amorphous oxide with a metal composition of In:Ga:Zn = 5:1:6, Zn atom (bonded to 4 O; 3.89 Å from the defect) at an O vacancy holding one H (charge -1; as H on metal; the missing O was bonded to 2 In and 1 Ga; nearest metals Ga at 1.6 Å, In at 1.7 Å, In at 2.4 Å, Zn at 3.3 Å and Zn at 3.7 Å) by r2SCAN (remark: such values missed their lab check; a learned potential made the glass; it may ionize in a larger cell; metals trap two of the electrons, and in HSE06 such forms are almost never as stable as charge +1) -> nuclear quadrupole coupling constant C_Q of ⁶⁷Zn -23.5 MHz, ηQ 0.29
clean GaAs(111)B-(2×2) surface, neutral Bi atom on As's site, 1.66 nm² surface cell by HSE06-D3(BJ)//r2SCAN+rVV10 (remark: r2SCAN+rVV10 missed its lab check) -> 5th-layer-to-adatom segregation energy (negative if favourable) -1.10 eV, ΔE_seg, 5th atomic layer → outermost-layer site bearing an adatom (< 0 if favourable) -0.25 eV, E_seg (atomic layer 5 → threefold site in layer 1, negative = favorable) -0.62 eV, seg. energy (5th → 3rd atomic plane, negative if the 3rd is preferred) -0.06 eV
HfZrO₄ (HZO) (Pc), O vacancy adjacent to the H interstitial (V_O–Hᵢ), O site, 1 Hf + 2 Zr neighbours at a mean 2.11 Å, net moment 0 μB at charge -1 and 1 μB at charge -2, metastable form at charge -1 by r2SCAN (remark: from an extrapolated curve; such values missed their lab check) -> lattice relaxation energy in charge state -2, starting from the relaxed structure of charge state -1 0.76 eV, Huang–Rhys factor S for relaxation in charge state -2 from the geometry of charge state -1 23
Zn diffusion along the coincidence interface of Cu(001) with TiN(001), 13:9 coincidence cell, rotation angle 33.7°, TiN strained by 1.5% and 1.5% by RPBE (remark: the same calculation in r2SCAN missed its lab check; an idealized interface) -> diffusion barrier of the Zn_CuV_Cu pair along [110] 0.55 eV, diffusion barrier of the Zn_CuV_Cu pair along [1̄10] 0.55 eV, migration activation energy Em of interstitial(cy) Zn parallel to [110] 0.90 eV, migration activation energy Em of interstitial(cy) Zn parallel to [1̄10] 0.90 eV
O(2×1)/Mo(110) with threefold-hollow adsorption at θ_O = 0.5, surface Mo atom (bonded to O and 10 Mo, and to C of the adsorbate; 1.1 Å below the adsorbate-free surface's top heavy atom) beside intact adsorbed tricarbonyl(1,3-cyclohexadiene)ruthenium, coverage 0.89 × 10¹⁴ cm⁻² by r2SCAN on r2SCAN+rVV10 geometries (remark: a bond of the surface opens) -> Bader atomic charge q(Mo) in the electronic ground state 0.59 e, Bader charge on Mo in the core-hole state, including the charge of the hole 0.12 e
α-cristobalite SiO₂(101) surface with 4.9 single silanol groups per nm², band of the O-C stretch of CH2 bonded to C and O (the highest in wavenumber of 3 such; one mode per cell) at the reacting site after the step O-H* + Hf(OEt)4 → O-Hf(OEt)3* + EtOH, cell area 1.6 nm² by PBEsol (remark: such values missed their lab check in r2SCAN+rVV10; the product may have lower forms) -> vibrational frequency in the harmonic approximation 1193 1/cm
rearranged form of bare monoclinic ZrO2(001), after replacing 5.6 O per nm² by 2 F each, reaction O(surface) + 2 HF(g) → 2 F(surface) + H2O(g), 1.07 nm² cell by r2SCAN+rVV10 (remark: not checked against measurements) -> avg. reaction energy, zero to current coverage -2.44 eV, mean energy of reaction for raising the coverage from 2.8 per nm² to this value -2.04 eV
bixbyite In2O3 (Ia-3), Mo on In's site next to interstitial O, charge +1, on the In site with 6 O at 2.13 to 2.23 Å, atom: Mo with 7 O at 1.80 to 2.41 Å, part of the defect by HSE06 ΔSCF on r2SCAN geometries (remark: such values missed their lab check, which had only other elements) -> Mo 3d BE shift referenced to the molybdenum-on-indium defect with charge +3 -0.89 eV
gaseous VCl3(NiPr2), name: trichloro(diisopropylamido)vanadium by G0W0@ωB97X-D3(BJ)//ωB97X-D3(BJ) (remark: not checked against measurements) -> EB of occupied level 25 (numbered from the HOMO, degenerate levels grouped) 16.3 eV, EB of occupied level 26 (numbered from the HOMO, degenerate levels grouped) 17.3 eV, EB of occupied level 27 (numbered from the HOMO, degenerate levels grouped) 18.8 eV, EB of occupied level 28 (numbered from the HOMO, degenerate levels grouped) 20.6 eV, EB of occupied level 29 (numbered from the HOMO, degenerate levels grouped) 23.0 eV, EB of occupied level 30 (numbered from the HOMO, degenerate levels grouped) 23.8 eV
amorphous oxide with a metal composition of In:Ga:Zn = 3:2:1, O atom (neighbours Ga at 1.89 Å (which has 4 O), Zn at 1.93 Å (4 O), In at 2.09 Å (6 O)), defect-free, melt-quenched sample 5, broadened by 1 eV, energy scale aligned to the experimental peak of ZnO by LAK with a full core hole on r2SCAN geometries (remark: such values missed their lab check; a learned potential made the glass) -> onset energy of the oxygen K-edge NEXAFS spectrum at the 0.25 Mb level 531.79 eV, center of gravity of the O K-edge absorption from 528 to 548 eV 538.66 eV, O K-edge NEXAFS peak position (1st of 3) 535.0 eV, O K-edge XAS peak position (peak 2 of 3) 537.7 eV, E_peak (O K-edge absorption, peak 3 of 3) 541.3 eV
isolated Zr adatom at a close-packed step edge of Cu(100) by transition-state theory on r2SCAN+rVV10 (remark: this method missed its lab check on barriers; the adatom is metastable, as it's lower once it enters or rearranges the surface; the prefactor is assumed, and may be tenfold off) -> rate constant k(25 °C) per path for descent of the step by the exchange mechanism 2.8e+07 s⁻¹, rate constant k(100 °C) per path for descent of the step by the exchange mechanism 2.8e+08 s⁻¹, rate constant k(250 °C) per path for descent of the step by the exchange mechanism 4e+09 s⁻¹, rate constant k(400 °C) per path for descent of the step by the exchange mechanism 1.7e+10 s⁻¹
hydroxylated (1̄11)-oriented monoclinic HfO₂ surface with 2.3 × 10¹⁴ terminal and 2.3 × 10¹⁴ bridging OH per cm², band of the symmetric C-O stretch of O bonded to C and Hf (mixed with the C-C stretch of C bonded to C and two O; one mode per cell) at the reacting site after the step OH* + CF3COOH → O2CCF3* + H2O, cell area 1.3 nm² by rev-vdW-DF2 (remark: such values missed their lab check in r2SCAN+rVV10; the product may have lower forms) -> vibrational frequency in the harmonic approximation 1411 1/cm
Ru(CO)₃* dissociation into Ru(CO)₂* and CO* on the Al/Ru-terminated RuAl(110) surface by optB88-vdW//rev-vdW-DF2 (remark: this method puts whole depositions too far uphill) -> ΔrE for separately adsorbed species -0.30 eV
H-terminated Si(100)-(2×1) (one H per dimer atom), band of the bend of CH bonded to two C (mixed with the C-C stretch of CH bonded to two C; the highest in wavenumber of 7 such; one mode per cell) at the reacting site after the step Si-H* + CoCp2 → Si-C5H5* + CoH(C5H5), cell area 1.2 nm² by rev-vdW-DF2 (remark: the product may have lower forms) -> vibrational frequency in the harmonic approximation 1371 1/cm
4H-SiC (P63mc), Mg on Si's site next to a vacancy of Si, on the hexagonal site of Si and the quasi-cubic site of Si, net spin 2 μB at charge -2 and 3 μB at charge -3 by r2SCAN (remark: the same atoms are lower as another defect; the spin is unsure; may be a broken-symmetry spin state; the pair isn't bound at some charges; such values missed their lab check) -> lattice relaxation energy in charge state -2, starting from the relaxed structure of charge state -3 0.22 eV, Huang–Rhys factor S for relaxation in charge state -2 from the geometry of charge state -3 3.1, effective phonon energy ħΩ in charge state -2, along the -2/-3 configuration coordinate 53 meV, lattice relaxation energy in charge state -3, starting from the relaxed structure of charge state -2 0.22 eV, Huang–Rhys factor S for relaxation in charge state -3 from the geometry of charge state -2 3.2, effective phonon energy ħΩ in charge state -3, along the -2/-3 configuration coordinate 55 meV
lone Ta ad-atom on Rh(111) by PBEsol (remark: the same calculation in r2SCAN+rVV10 missed its lab check on barriers) -> activation energy for adatom hopping along the easiest direction 0.415 eV
hydroxylated wurtzite ZnO(0001) surface at a bridging OH coverage of 5.6 nm⁻², band of the bend of OH bonded to three Zn (the higher in wavenumber of 2 such; 4 modes per cell) at the reacting site before the step O-H* + HfCl4 → O-HfCl3* + HCl, cell area 1.1 nm² by PBEsol (remark: such values missed their lab check in r2SCAN+rVV10; the slab has an unscreened polarization field) -> intensity-weighted harmonic frequency ΣI_iω_i/ΣI_i 579 1/cm
a-Y₂O₃, reaction Y-O + HBr → Y-Br + H-O of one molecule with one Y-O bond, one typical site: 2.2 Å bond, attacked Y with 6 O neighbors, leaving O with 4 Y neighbors, angles to the bond 104°, 106° and 134° by PBE0-D3(BJ) on r2SCAN+rVV10 geometries (remark: a learned potential made the glass) -> calculated supercell bandgap at the Γ point prior to insertion of the molecule 5.94 eV
cyclo[C(CH)CHCHCHCH](ads) → CHCHCHCHCCH(ads) on Ir(100) by rev-vdW-DF2 (remark: this method missed its lab check) -> forward barrier Ea,fwd, referenced to the adsorbed reactant 0.80 eV
surface reaction CH₃CH₂OH* → CH₂CH₂OH* + H* on the (0001) face of ruthenium at an initial methylcyclopentadienyl (MeCp) coverage of 1.9 nm⁻², surface cell area 1.59 nm² by rev-vdW-DF2 (remark: this method missed its lab check on clean surfaces' barriers; the clean surface's cell may differ in width) -> transition-state destabilisation relative to the clean surface, both energies referenced to the gas (positive = less stable) 0.42 eV
hydroxyl-covered anatase TiO₂(001) with a terminal OH density of 4.7 × 10¹⁴ cm⁻², surface Ti atom (bonded to 5 O, and to O of the adsorbate; 1.6 Å below the adsorbate-free surface's top heavy atom) beside intact adsorbed O3, coverage 0.78 × 10¹⁴ cm⁻² by HSE06 ΔSCF on r2SCAN+rVV10 geometries (remark: the real surface's full reconstruction is left out; less sure for a transition metal in a compound) -> Ti 2p3/2 CLS relative to the substrate component -0.08 eV
CH₂C on the mixed silicon/titanium-terminated Ti₅Si₃ (0001) surface by r2SCAN+rVV10//rev-vdW-DF2 (remark: the same calculation in rev-vdW-DF2 missed its lab check; run without spin, with rev-vdW-DF2's change with spin added; the program warned about an electronic state; an adsorbed atom has sunk below the surface) -> formation energy referenced to gas-phase CH₄ and H₂ 1.30 eV
GaAl₃P₄ (gallium aluminum phosphide) (P4̄3m), Co substituting for Al (Co_Al), ordered alloy, chemical potentials referenced to the elemental phases by r2SCAN with HSE06 band edges (remark: not checked against measurements) -> energy of defect formation with the Fermi level at the gap centre 2.03 eV, stable charge state q at midgap EF -1 e
amorphous gallium-zinc oxide (1:2 Ga:Zn), O vacancy holding one H (charge 0; as H on metal; the missing O was bonded to 1 Ga and 2 Zn; nearest metals Zn at 1.7 Å, Ga at 1.9 Å, Zn at 2.3 Å, Zn at 3.2 Å and Zn at 3.4 Å) by HSE06 (remark: not checked against measurements; a learned potential made the glass; it may ionize in a larger cell) -> energy relative to the average of the two neighboring charge states (positive if this form is never stable) 0.80 eV